PBEsol on HSE06 geometries predicts that a C-on-Si antisite defect complexed with vanadium incorporated on the Si sublattice in 4H-SiC (4H polytype, charge -1, spin 1, on the quasi-cubic site of Si and the quasi-cubic site of Si, about C1 symmetry, nucleus: Si with 4 C at 1.85 to 1.91 Å, 3.17 Å from the atom with the most spin) (remark: the isotropic part lacks core polarization) has an isotropic hyperfine constant a(²⁹Si) of -18.7 MHz and a silicon-29 dipolar hyperfine coupling constant (A∥ − A$_{iso}$)/2 of -0.75 MHz.